Simulation summary

* vanadium dioxyfluoride [P21/c]: r2SCAN+U+rVV10 calculated least direct gap 2.23 eV
* GeNb2Te4 [P21/c]: DFT-HSE06 calculated least direct gap 0.50 eV, calculated band gap with spin-orbit coupling 0.17 eV